First-principles data

[PET-MAD-S 1.6 (machine-learned potential)] InScN₂ [C2/m]: lowest optical phonon at the zone centre (negative if imaginary) = 120.3 cm⁻¹
[DFT (PBE)] Ta₂LiNaO₆ [R3]: lowest optical phonon at the zone centre (negative if imaginary) = 120.2 cm⁻¹, mean electronic relative permittivity = 4.975, long-wavelength refractive index (mean over directions) = 2.231, birefringence (extraordinary less ordinary index) = -0.005
[SevenNet-0 (machine-learned potential)] InB₃P₂Sb₂ [R3m]: lowest optical phonon at the zone centre (negative if imaginary) = 43.51 cm⁻¹
[DFT-LDA] CaZnO2 [P3m1], -4.5% biaxial strain in the (11-20) plane, other dimensions held: lowest optical phonon at the zone centre (negative if imaginary) = 94.45 cm⁻¹, mean electronic relative permittivity = 4.206, long-wavelength refractive index (mean over directions) = 2.051